{"compound": "FeCoPBr", "space_group": "Pmm2", "system": "sheet, 3 layers", "method": "rev-vdW-DF2", "energy of cleavage [J/m2]": 0.52}
{"compound": "AlCl3", "space_group": "R-3", "system": "sheet, 2 layers", "method": "r2SCAN+rVV10", "energy of cleavage [J/m2]": 0.21}
{"compound": "Al2Se3", "space_group": "P3m1", "system": "sheet, 1 layer", "method": "PET-MAD-S 1.6+D3(BJ) (machine-learned potential)", "energy of cleavage [J/m2]": 0.37}
{"compound": "SbSeCl", "space_group": "#186", "system": "isolated sheet, number of layers: 3", "method": "HSE06+D3", "energy of cleavage [J/m2]": 0.24}
{"compound": "ScOI", "space_group": "#12", "system": "isolated sheet, 1 layer thick", "method": "PET-OMat-S+D3(BJ) (machine-learned potential)", "energy of cleavage [J/m2]": 0.26}
{"compound": "SnZrHfS6", "space_group": "#146", "system": "isolated sheet, number of layers: 2", "method": "rVV10", "energy of cleavage [J/m2]": 0.37}
{"compound": "HgHI", "space_group": "#1", "system": "isolated sheet, 1 layer thick", "method": "PET-OMat-S+D3(BJ) (machine-learned potential)", "energy of cleavage [J/m2]": 0.13}
{"compound": "Mo3S5Te", "space_group": "#8", "system": "isolated sheet, number of layers: 2", "method": "rVV10", "energy of cleavage [J/m2]": 0.49}
{"compound": "ThCaI6", "space_group": "#12", "system": "isolated sheet, 1 layer thick", "method": "rVV10", "energy of cleavage [J/m2]": 0.26}
{"compound": "LiO2Cl", "space_group": "#138", "system": "isolated sheet, number of layers: 2", "method": "HSE06+D3", "energy of cleavage [J/m2]": 0.25}
{"compound": "ordered Hf0.25Zr0.75S2", "space_group": "#166", "system": "isolated sheet, 1 layer thick", "method": "HSE06+D3", "energy of cleavage [J/m2]": 0.22}
{"compound": "GaS2", "space_group": "#2", "system": "isolated sheet, number of layers: 3", "method": "PET-OMAD-S+D3(BJ) (machine-learned potential)", "energy of cleavage [J/m2]": 0.51}
{"compound": "FeNbSe2", "space_group": "#14", "system": "isolated sheet, 1 layer thick", "method": "rVV10", "energy of cleavage [J/m2]": 0.46}
{"compound": "RhSbS3", "space_group": "P21/m", "system": "sheet, 1 layer", "method": "rVV10", "energy of cleavage [J/m2]": 0.38}
{"compound": "Fe2Ga2S5", "space_group": "P-3m1", "system": "sheet, 2 layers", "method": "rVV10", "remark": "not the ground state", "energy of cleavage [J/m2]": 0.35}
{"compound": "GeI2", "space_group": "#164", "system": "isolated sheet, 1 layer thick", "method": "DFT-LDA", "energy of cleavage [J/m2]": 0.14}